DFT results

Q: What does RPBE give for MgZnSiGeO6 [R3] (+1% uniaxial strain along [0001])?
A: The conduction-band effective mass is 0.32 m0.